Formula	Symmetry	System	Method	Remark	Surface energy per unit area [J/m^2]
AsB5P2Sb2(100)	C2	7.7 Å film	SCAN	doubtful: it includes the strain energy of another functional's geometry	1.89
strontium platinum palladium oxide (SrPtPdO6)	P312	(11-20) facet, 10.4 Å film	SevenNet-0 (machine-learned potential)	-	0.94
platinum nickel silicide (PtNi2Si3)	R3m	(11-20) facet, 3.7 Å film	MS0	doubtful: it includes the strain energy of another functional's geometry	1.52
low-temperature orthorhombic sodium cyanide(001)	Pmmn	14.6 Å film	HSE06	-	0.44